Simulation summary

With r2SCAN+rVV10, we obtain for tetragonal ScZrTaOs3 (P4mm) (partner: MgO(001)) a r2SCAN+rVV10 work of adhesion to MgO(001) of 1.38 J m⁻².

Calculations on tetragonal V2W2Ru (I4/mmm) (partner: MgO(001)) with r2SCAN+rVV10 yield a r2SCAN+rVV10 work of adhesion to MgO(001) of 2.59 J m⁻².

With r2SCAN+rVV10, we obtain for tetragonal Ta4Ga2N (P4/mmm) (partner: MgO(001)) a r2SCAN+rVV10 work of adhesion to MgO(001) of 2.65 J m⁻² and a wetting ratio Wad/2γ with MgO(001) (r²SCAN+rVV10) of 0.52.

With r2SCAN+rVV10, we obtain for B2 HfCo (Pm-3m) (partner: MgO(001)) a r2SCAN+rVV10 work of adhesion to MgO(001) of 1.66 J m⁻².

Calculations on tetragonal HgTh6Te5 (P4/mmm) (partner: MgO(001)) with r2SCAN+rVV10 yield a r2SCAN+rVV10 work of adhesion to MgO(001) of 0.92 J m⁻² and a wetting ratio Wad/2γ with MgO(001) (r²SCAN+rVV10) of 0.37.

With r2SCAN+rVV10, we obtain for Sc3SnN (Pm-3m) (partner: MgO(001)) a r2SCAN+rVV10 work of adhesion to MgO(001) of 2.25 J m⁻² and a wetting ratio Wad/2γ with MgO(001) (r²SCAN+rVV10) of 0.82.

Calculations on tetragonal V2ReCo (P42/mmc) with r2SCAN+rVV10 yield a r2SCAN+rVV10 work of adhesion to MgO(001) of 1.17 J m⁻² and a wetting ratio Wad/2γ with MgO(001) (r²SCAN+rVV10) of 0.17.

With r2SCAN+rVV10, we obtain for cubic Ru2ZnAl (Fm-3m) (partner: MgO(001), face: (0 0 1)) a r2SCAN+rVV10 work of adhesion to MgO(001) of 2.18 J m⁻² and a wetting ratio Wad/2γ with MgO(001) (r²SCAN+rVV10) of 0.41.